First-principles data

Be3MgO4 (Pmn21)
functional: a search for other structures (HSE06, from learned potentials' guesses)
ΔE from this crystal to the lowest-energy alternative found by structure search: -2 meV per atom

VNb2S4 (Pnnm)
functional: DFT-r2SCAN
ρ: 5.01 g/cc
energy above the lowest-energy combination of other phases: -4 meV per atom
atomization energy per atom: 5.56 eV/atom
DOS at the Fermi level: 0.09 per eV per atom

Ni5Cu2O8 (P4/mnc)
functional: r²SCAN+U
shear modulus G: 84 GPa
Young's modulus E: 217 GPa

Y2CaS4 (I-4m2)
functional: r²SCAN+rVV10
ΔH_f: -2.36 eV/atom

BaCoGaN2 (P1)
functional: DFT-r2SCAN
V/N: 17.7 Å^3/atom

ScFeZn2O5 (0001) surface (P63/mmc)
functional: r²SCAN+U
remark: may be polar
surface energy per unit area: 1.37 J/m²

ScSi3 (Pmma)
functional: DFT-r2SCAN
V/N: 19.1 Å^3/atom

Rh2AlFeO6 (P-6m2)
functional: r²SCAN+U
bulk modulus B: 230 GPa